{"compound": "LaPdSn", "space_group": "P-62m", "method": "DFT-r2SCAN", "temperature coefficient of resistance (TCR) at 300 K [% per K]": 0.34, "specific electrical resistance at 77 K [uOhm cm]": 9.6, "8 nm wire resistivity at 300 K along the best of three axes [uOhm cm]": 40, "current-weighted MFP at 300 K [nm]": 12, "Drude momentum relaxation time at 300 K [fs]": 24, "κ_el at 300 K from the Wiedemann–Franz relation [W/m-K]": 16}
{"compound": "defect chalcopyrite zinc indium telluride", "method": "r2SCAN + SOC", "intrinsic S at T = 600 K (DOS scattering model) [uV/K]": -844, "intrinsic S at T = 900 K (DOS scattering model) [uV/K]": -491}
{"compound": "monoclinic Al₂O₃ (alumina)", "space_group": "C2/m, #12", "method": "DFT-r2SCAN", "constant-volume specific heat capacity at 298 K [J g⁻¹ K⁻¹]": 0.772}
{"compound": "cubic Ca₆ZrS₈", "space_group": "Fm3̄m, #225", "method": "DFT-r2SCAN", "Ca phonon band center [cm-1]": 185, "Zr phonon band center [cm-1]": 156, "S phonon band center [cm-1]": 225}
{"compound": "cubic ordered Mg₀.₂₅Hg₀.₇₅S", "space_group": "P4̄3m, #215", "method": "r2SCAN+rVV10 and r2SCAN", "remark": "signs depend on the cell's orientation", "piezoelectric stress coefficient e14 [C/m2]": 0.68}
{"compound": "B2 ScIr", "space_group": "Pm3̄m, #221", "system": "conduction electrons", "method": "HSE06 + SOC", "S (600 K, doping 1e+18 cm⁻³) [uV/K]": 27, "S (600 K, doping 1e+19 cm⁻³) [uV/K]": 27, "S (600 K, doping 1e+20 cm⁻³) [uV/K]": 24, "S (600 K, doping 1e+21 cm⁻³) [uV/K]": -48}
{"compound": "fergusonite lanthanum niobate", "space_group": "C2/c, #15", "method": "DFT-r2SCAN", "La phonon band center [cm-1]": 138, "Nb phonon band center [cm-1]": 260, "O phonon band center [cm-1]": 411}
{"compound": "BeZnGe2As4", "space_group": "I-42m", "system": "holes", "method": "HSE06 + SOC", "S (900 K, doping 1e+18 cm⁻³) [uV/K]": -73, "S (900 K, doping 1e+19 cm⁻³) [uV/K]": 288, "S (900 K, doping 1e+20 cm⁻³) [uV/K]": 233, "S (900 K, doping 1e+21 cm⁻³) [uV/K]": 100}
{"compound": "tetragonal KAg₂PS₄", "space_group": "I4̄2m, #121", "system": "valence-band holes", "method": "HSE06 + SOC", "maximum power factor divided by relaxation time at 300 K with a Seebeck coefficient magnitude of at least 100 μV/K [×10¹⁰ W/(m K² s)]": 3.0, "maximum power factor divided by relaxation time at 600 K with a Seebeck coefficient magnitude of at least 100 μV/K [×10¹⁰ W/(m K² s)]": 26}
{"compound": "tetragonal Ca₂GeB₂O₇", "space_group": "P4̄2₁m, #113", "system": "valence-band holes", "method": "r2SCAN + SOC", "remark": "The holes are so heavy that they may hop rather than move in bands, which the calculation assumes", "S (300 K, doping 1e+18 cm⁻³) [uV/K]": 821, "S (300 K, doping 1e+19 cm⁻³) [uV/K]": 623, "S (300 K, doping 1e+20 cm⁻³) [uV/K]": 425, "S (300 K, doping 1e+21 cm⁻³) [uV/K]": 227}
{"compound": "orthorhombic Ga₂AlN₃", "space_group": "Imm2, #44", "method": "DFT-r2SCAN", "rms atomic displacement of gallium per Cartesian direction at 0 K [angstrom]": 0.035, "rms atomic displacement of aluminum per Cartesian direction at 0 K [angstrom]": 0.042, "rms atomic displacement of nitrogen per Cartesian direction at 0 K [angstrom]": 0.048}
{"compound": "monoclinic B₈O", "space_group": "Pm, #6", "system": "300 K", "method": "DFT-r2SCAN", "κ_L along a in a single 100 nm grain [W/m-K]": 32, "lattice thermal conductivity along the b axis within a single 100 nm grain [W/m-K]": 29, "intragranular κ_lat along the c axis (grain size 100 nm) [W/m-K]": 27}
{"compound": "tetragonal Cu₂GaAlS₄", "space_group": "I4̄, #82", "method": "r2SCAN + SOC", "intrinsic σ/τ along the a axis at 900 K [×10¹⁸ per Ω m s]": 0.00017, "c-axis electrical conductivity per relaxation time σ/τ of the undoped material at 900 K [×10¹⁸ per Ω m s]": 0.00017}
{"compound": "trigonal Pb₂Bi₂Se₅", "space_group": "P3̄m1, #164", "method": "r2SCAN + SOC", "remark": "The undoped crystal's own electrons and holes change the coefficient by 10 μV/K or more up to 10¹⁸ per cm³ at 300 K, up to 10¹⁹ at 600 K and up to 10²⁰ at 900 K, and the second set's often at heavier doping and lower temperature too. Those values hang on the gap, and on giving electrons and holes the same relaxation time. r2SCAN usually makes a gap too narrow. HSE06 gives these bands a gap of 0.30 eV", "intrinsic σ/τ along the a axis at 300 K [×10¹⁸ per Ω m s]": 0.029, "intrinsic σ/τ along the a axis at 600 K [×10¹⁸ per Ω m s]": 0.55, "intrinsic σ/τ along the a axis at 900 K [×10¹⁸ per Ω m s]": 2.0, "c-axis electrical conductivity per relaxation time σ/τ of the undoped material at 300 K [×10¹⁸ per Ω m s]": 0.0095, "c-axis electrical conductivity per relaxation time σ/τ of the undoped material at 600 K [×10¹⁸ per Ω m s]": 0.19, "c-axis electrical conductivity per relaxation time σ/τ of the undoped material at 900 K [×10¹⁸ per Ω m s]": 0.71}
{"compound": "orthorhombic Ba₂Sn", "space_group": "Pnma, #62", "method": "DFT-r2SCAN", "Ba phonon band center [cm-1]": 66, "Sn phonon band center [cm-1]": 80}
{"compound": "Ga2Te2Se", "space_group": "Cc", "method": "r2SCAN+rVV10 and r2SCAN", "effective longitudinal optical phonon frequency [meV]": 21}